Si-Ge bond oxidation of the SiGe model cluster SiH(GeH₃)(OH)-GeH₃ by aqueous peroxyacetic acid/HF, multi-step oxidation pathway, 3 extra explicit waters, 1 mol L⁻¹ pre-associated etchant | PBE0-D3(BJ)/SMD//B3LYP-D4 (remark: this method missed its lab check) | Gibbs energy of the reactant complex relative to the separated reactants (25 °C) 14.0 kJ/mol | Gibbs energy of the first transition state relative to the separated reactants (Si-O forms and H transfer, 25 °C) 69.6 kJ/mol | Gibbs energy of the intermediate relative to the separated reactants (adduct, 25 °C) 63.0 kJ/mol | Gibbs energy of the second transition state relative to the separated reactants (Ge-O forms, Si-Ge breaks, O-O breaks and 2 H transfers, 25 °C) 68.1 kJ/mol | Gibbs energy of the product complex relative to the separated reactants (25 °C) -425.5 kJ/mol
pristine Mo(110) slab, band of the Mo-C stretch of C bonded to three Mo and O (one mode per cell) at the reacting site after the step CoCp(CO)2 → Co(C5H5)(CO)* + CO*, cell area 1.1 nm² | rev-vdW-DF2 (remark: not checked against measurements; the product may have lower forms) | infrared intensity (per cell, field normal to the surface) 0.2 km/mol
C(CCH₂)CHCHCHCH ring adsorbed on Co/Si-terminated CoSi₂(110) | optB88-vdW//rev-vdW-DF2 (remark: the same calculation in rev-vdW-DF2 missed its lab check on binding energies) | harmonic free energy of adsorption at 10 Pa (200 °C) -1.26 eV | harmonic free energy of adsorption at 10 Pa (300 °C) -0.94 eV | harmonic free energy of adsorption at 10 Pa (400 °C) -0.62 eV
wurtzite GaN (P6₃mc, hexagonal), defect pair of a Sc-on-Ga substitution and a Mn-on-Ga substitution (Sc_Ga–Mn_Ga), charge -1, spin 5/2, about Cs symmetry, nucleus: Ga with 4 N at 1.90 to 1.96 Å, 3.18 Å from the atom with the most spin, mean of 2 alike | hybrid DFT (HSE06) | quadrupole coupling eQVzz/h of ⁶⁹Ga -13.1 MHz | field-gradient asymmetry η 0.25 | net spin on the atom (in its Voronoi cell) 0.010 electrons | net s spin on the atom (in its PAW sphere) 0.002 electrons | net p spin on the atom (in its PAW sphere) 0.003 electrons | net d spin on the atom (in its PAW sphere) 0.003 electrons
amorphous In-Zn oxide (In:Zn = 1:1), O atom (bonded to 4 In at 2.09 to 2.33 Å), defect-free, quenched sample 7 | DFT (r2SCAN) (remark: such values missed their lab check; a learned potential made the glass) | quadrupole coupling C_Q of ¹⁷O -1.60 MHz | field-gradient asymmetry η 0.47
gaseous TeCl(NiPr2)⁺, doublet, cation of: chloro(diisopropylamido)tellurium | ωB97X-D3(BJ) (remark: the ion is at best metastable) | Hirshfeld charge on the Te atom 0.58 e | Hirshfeld charge on the Cl atom -0.01 e | Hirshfeld charge on the diisopropylamido ligand 0.43 e | Hirshfeld spin population on the Te atom 0.43 | Hirshfeld spin population on the Cl atom 0.05 | Hirshfeld spin population on the diisopropylamido ligand 0.53
α-cristobalite SiO2(101) with 4.9 single silanols per nm², band of the O-H stretch of hydrogen-bonded OH bonded to Si (the 3rd highest in wavenumber of 4 such; one mode per cell) at the reacting site before the step Si-O-H* + HfCl4 → Si-O-HfCl3* + HCl (earlier: SiCl4 binds at O-H and loses Cl as HCl, then H2O replaces the grafted group's Cl with OH, releasing HCl (three times)), 1.6 nm² cell | r²SCAN+rVV10 (remark: such values missed their lab check in r2SCAN+rVV10) | harmonic wavenumber 3493 cm-1 | harmonic wavenumber with D in place of H 2544 cm-1
bare a-InGaZnO₄ surface, surface Zn atom (bonded to 3 O, and to C of the adsorbate; 1.1 Å below the adsorbate-free surface's top heavy atom; one of 2 alike) beside adsorbed InCp (with a ligand detached from its metal), coverage 0.86 × 10¹⁴ cm⁻² | r²SCAN+rVV10 (remark: one small patch, and a learned potential made the glass; partly dissociated, with a bond stretched by over 18%) | shortest bond length Zn-O 1.90 Å | longest bond length Zn-O 2.07 Å | bond length Zn-C (to the adsorbate) 2.19 Å
zinc-blende InP (F-43m), Tc on In's site, charge 0 | DFT (r2SCAN) | Bader charge of P (mean over 4 atoms 2.3 Å from the defect's centre) -0.68 e | Bader charge of In (mean over 11 atoms 4.1 Å from the defect's centre) 0.80 e | Bader charge of P (mean over 4 atoms 4.9 Å from the defect's centre) -0.82 e
reaction SiOCH3* → CH3O* + Si* on Si-terminated ZrSi2(021) (axes c < a < b) | optB88-vdW//rev-vdW-DF2 (remark: not checked against measurements) | reaction energy (each species adsorbed separately) -0.47 eV
amorphous In-Ga-Zn-O (In:Ga:Zn = 1:2:1), O atom (bonded to 2 In, 1 Ga and 1 Zn; 2.93 Å from the defect) at interstitial H (charge +1; as a hydroxyl; nearest metals Ga at 2.5 Å, In at 2.7 Å, In at 3.0 Å, Zn at 3.0 Å and Ga at 3.1 Å) | DFT (r2SCAN) (remark: such values missed their lab check; a learned potential made the glass) | quadrupole coupling C_Q of ¹⁷O -2.10 MHz | field-gradient asymmetry η 0.63
WO₃ (P2₁/c, monoclinic), Sr-on-W substitution (Sr_W) | DD-RSH-CAM | distance from the Sr atom to its nearest neighbour, O (charge -2) 2.27 Å | displacement of the Sr atom from the lattice site (charge -2) 0.37 Å | distance from the Sr atom to its nearest neighbour, O (charge -4) 2.25 Å | displacement of the Sr atom from the lattice site (charge -4) 0.17 Å
amorphous In-Ga-Zn-O (In:Ga:Zn = 4:1:1), O atom (bonded to 2 In and 1 Zn at 1.97 to 2.13 Å), melt-quench model no. 7, without defects | DFT (r2SCAN) (remark: such values missed their lab check; a learned potential made the glass) | quadrupole coupling C_Q of ¹⁷O 5.35 MHz | field-gradient asymmetry η 0.42
(100) surface of β-ZrF₄ with one ZrF₄ unit added, reaction Zr* + 4 F* + 4 NH3(g) → Zr(NH2)4(g) + 4 HF(g) at the added Zr atom (originally bonded to 6 F), 1.54 nm² surface cell | ωB97M-V//r²SCAN+rVV10 (remark: r2SCAN+rVV10 missed its lab check on which materials etch) | overall reaction energy per atom removed 7.16 eV
amorphous Si₂N₂O surface bearing 1.7 NH₂ groups, 3.4 OH groups and 3.4 NH groups per square nanometer, etch step (*N)(*O)2Si(NH2) + HF(g) + H2O(g) → (*O)2SiF(NH2) + *NH + H2O(g) (HF breaking the Si-N back bond, with H2O as the proton's relay), 1.18 nm² slab cell, reaction at the Si with starting bonds of 1.63 and 1.64 Å to O and 1.71 and 1.72 Å to N, of which the 1.72 Å one is cleaved | r²SCAN+rVV10 (remark: its edge-sharing tetrahedra may be unusually reactive; one patch of a glass that a learned potential made; one site of one small amorphous model; the surface is metastable, as it has a lower form) | zero-point correction to the reaction energy (from the separated reactants to the separated products) 0.16 eV
In-Zn-O in the amorphous phase (In:Zn at. ratio 1:3), O atom (bonded to 1 In and 2 Zn; 2.47 Å from the defect) at interstitial H (charge -1; as H on metal; nearest metals Zn at 1.6 Å, Zn at 1.7 Å, In at 3.0 Å, Zn at 3.0 Å and In at 3.1 Å) | DFT (r2SCAN) (remark: not checked against measurements; a learned potential made the glass; the structure isn't a minimum in HSE06; usually not the lowest form at this charge; without the cell's charged background, about 0.2 eV higher per unit of positive charge; with the core hole its sign may differ) | initial-state O 1s binding-energy shift (relative to its element's mean in the defect-free film) -0.48 eV | initial-state O 1s binding-energy shift (relative to the same atom without the defect) -0.24 eV
rutile SnO₂ (P4₂/mnm, tetragonal), Cu interstitial (Cuᵢ), 1×10²⁰ defects per cm³ in the +2 charge state, 1 unpaired spin each, without phonon-carrier scattering, isotropic average | HSE06 (partly with r²SCAN force constants) + T-matrix and Boltzmann transport (remark: the same calculation in r2SCAN missed its lab check on dopants that give free carriers; the defect's scattering is probably a little low; leaves out scattering by the defect's spin or reorientation) | lattice thermal conductivity at 300 K (free paths limited by boundaries to 20 nm) 9.41 W/(m K) | lattice thermal conductivity at 300 K (free paths limited by boundaries to 100 nm) 15.4 W/(m K) | lattice thermal conductivity at 300 K (free paths limited by boundaries to 1000 nm) 22.8 W/(m K)
amorphous Ga-Zn oxide (Ga:Zn = 2:1), O atom (bonded to 2 Ga and 1 Zn; 2.63 Å from the defect) at an O vacancy with one H 2.5 Å away (charge -1; as H on metal; the missing O was bonded to 2 Ga and 2 Zn; the metals nearest to the vacant site are Zn at 1.6 Å, Ga at 2.1 Å, Ga at 2.2 Å, Zn at 2.4 Å and Ga at 3.6 Å) | LAK on r²SCAN geometries (remark: such values missed their lab check; a learned potential made the glass; metals trap two of the electrons) | quadrupole coupling C_Q of ¹⁷O 4.33 MHz
Ti(CH3)Cp2 adsorbed on Si/Ti-terminated C54-TiSi2(131) (axes a < b < c) | optB88-vdW//rev-vdW-DF2 (remark: the same calculation in rev-vdW-DF2 missed its lab check; an adsorbate's ring lies on the surface, and has nearly left its metal) | formation energy (against Ti(s), CH4(g) and H2(g)) 8.11 eV
substitutional Zr on the Ni site in amorphous Ni₅₀Zr₅₀, mean value over the sites sampled | RPBE on r²SCAN geometries (remark: not checked against measurements; a learned potential made the glass; only 1 site gave a value; sites were chosen for an easy hop of the host's atom) | binding energy to a neighbouring Ni vacancy (positive if they attract) 0.05 eV | barrier to hop into a neighbouring Ni vacancy 0.07 eV
wurtzite AlN (P63mc), Be on Al's site next to Li on Al's site, charge -1, spin 1, about C1 symmetry, nucleus: N with 1 Be at 1.78 Å, 2 Al at 1.89 to 1.91 Å and 1 Li at 2.18 Å, with the most spin | hybrid DFT (HSE06) | net p spin on the atom (in its PAW sphere) 0.507 electrons
monoclinic Ga₂O₃, defect pair of the H interstitial and a Fe-on-Ga substitution (Hᵢ–Fe_Ga), ground-state structure at each charge state q | DFT (r2SCAN) (remark: the supercell may bias an open shell's anisotropy; not checked against measurements) | slope of the formation energy with tensile biaxial strain in the (001) plane (charge +1, Fermi level at the valence band top) -60 meV/% | slope of the formation energy with tensile strain under uniaxial stress along [100] (charge +1, Fermi level at the valence band top) -16 meV/%
C (Fd-3m), Pt on C's site, charge -1, spin 3/2, about Td symmetry, nucleus: C with 4 C at 1.54 to 1.56 Å, 2.96 Å from the atom with the most spin, mean of 12 alike | DD-PBE0 on HSE06 geometries | isotropic ¹³C hyperfine coupling a 5.08 MHz | axial ¹³C hyperfine coupling b (A∥ = a + 2b) -0.38 MHz | net spin on the atom (in its Voronoi cell) 0.019 electrons
diffusion of the Mo vacancy along the coincidence interface of tetragonal MoSi2(110) with Si-terminated 3C-SiC(111), 4:9 heterointerface supercell, azimuthal angle 0.1°, misfit strain of -2% and -2.3% accommodated in SiC | DFT (r2SCAN) (remark: this method missed its lab check; an idealized interface) | migration barrier (along [-111]) 3.71 eV | migration barrier (in the plane, perpendicular to [-111]) 3.71 eV | migration barrier in the easiest direction minus the bulk's -2.19 eV | migration barrier in the easiest direction minus the bulk's, plus the segregation energy -3.84 eV
amorphous In-Ga-Zn-O (In:Ga:Zn = 3:2:1), Ga atom (bonded to 4 O; 2.57 Å from the defect) at interstitial H (charge -1; as H on metal; nearest metals Zn at 1.8 Å, In at 1.9 Å, Ga at 2.6 Å, Ga at 3.0 Å and In at 3.0 Å) | DFT (r2SCAN) (remark: not checked against measurements; a learned potential made the glass; usually not the lowest form at this charge; without the cell's charged background, about 0.2 eV higher per unit of positive charge; with the core hole its sign may differ) | initial-state Ga 1s binding-energy shift (relative to its element's mean in the defect-free film) 0.08 eV | initial-state Ga 1s binding-energy shift (relative to the same atom without the defect) -0.17 eV
oxidative attack of H₂SO₅ on the Ge–Si bond of the GeH(OH)₂–SiH₃ cluster model of SiGe in water, 3 additional explicit waters, 1 M preassociated etchant, alternative (not the lowest) path, multistep oxidation | ωB97M-V/C-PCM//B3LYP-D4 (remark: this method missed its lab check; ωB97M-V's barriers for Ge and SiGe are far above those from measured etch rates) | Gibbs energy barrier at 25 °C (largest rise from the reactants or any minimum reached first) 80.2 kJ/mol
4H-SiC (P63mc) with Mg on 2.78% of the C sites (1.3×10²¹ cm⁻³), periodic array of neutral dopants, site beside 4 Si (quasi-cubic), at the undoped r2SCAN lattice, lowest competing form, moved to the site beside 4 Si (hexagonal), site symmetry 1 | DFT (r2SCAN) (remark: not checked against measurements) | energy relative to the preferred form with site symmetry 1 0.03 eV | mean nearest-neighbor distance of Mg 2.369 Å | shortest nearest-neighbor distance of Mg 2.233 Å | longest nearest-neighbor distance of Mg 2.440 Å | displacement of Mg from the lattice site 0.72 Å | magnetic moment per dopant 1.94 μB
bixbyite In2O3 (Ia-3), As on O's site, net spin 1 μB at charge +4 and 0 μB at charge +3 | DD-r²SCAN (remark: it has rearranged away from the named sites; one charge is never the lowest (negative U); the host also self-traps holes; such barriers missed their lab check, and real ones can be far lower) | classical capture barrier from the configuration-coordinate curves (hole capture at charge +3) 0.29 eV | Marcus capture barrier (hole capture at charge +3) 0.20 eV
HfO₂ in the orthorhombic Pbcn structure with 3.12% Mg and 3.12% Mo substitution on the cation sublattice, fully relaxed, single Hf₃₀MgMoO₆₄ SQS | HSE06 on r²SCAN+rVV10 geometries (remark: not checked against measurements) | computed band gap (counting any defect levels) 3.51 eV
reaction HfCp2Cl* → HfCpCl* + (Cp)* on Hf/N-terminated HfN(100) | harmonic transition-state theory on r²SCAN+rVV10//rev-vdW-DF2 (remark: the same calculation in rev-vdW-DF2 missed its lab check on barriers) | log10 of the forward rate constant in s⁻¹ (200 °C) 11.2 | log10 of the forward rate constant in s⁻¹ (300 °C) 11.5 | log10 of the forward rate constant in s⁻¹ (400 °C) 11.7 | log10 of the backward rate constant in s⁻¹ (300 °C, per site at unit coverages) 7.3
bare GaAs(110) surface, Si atom (in Cl3Si; bonded to 3 Cl, and to As of the surface) of the adsorbed product of the step Si2Cl6 → SiCl3* + SiCl3* (SiCl3 = trichlorosilyl), coverage 0.74 × 10¹⁴ cm⁻² | r²SCAN ΔSCF on r²SCAN+rVV10 geometries (remark: not checked against measurements; the product may have lower forms) | core-level Si 2p3/2 binding-energy shift (relative to Si bonded to 3 Cl and Si in gaseous Si2Cl6) -1.35 eV | initial-state part of the Si 2p3/2 shift (relative to Si bonded to 3 Cl and Si in gaseous Si2Cl6) 0.49 eV | final-state (screening) part of the Si 2p3/2 shift (relative to Si bonded to 3 Cl and Si in gaseous Si2Cl6) -1.84 eV
amorphous HfAl₂O₅ network, one N2 molecule, min.-energy site, 1 cell, d(center–nearest atom) = 0.98 Å in pristine glass, min. contact d(N···Hf) = 2.36 Å | r²SCAN on r²SCAN+rVV10 geometries (remark: not checked against measurements; a learned potential made the glass; bonds of the glass change; for the intact gas, which may also react with the glass) | solution energy (from the free gas, negative if bound) 1.20 eV